{"compound": "iPrCpH adsorbed on bare Cu(111)", "system": "molecularly adsorbed at 1.14 per nm²", "method": "r2SCAN+rVV10", "min. d(C–Cu), adsorbate C to surface Cu [angstrom]": 2.22, "largest C-C bond length change, adsorbed minus free molecule [angstrom]": 0.044, "largest change in C–H bond distance upon adsorption [angstrom]": 0.016}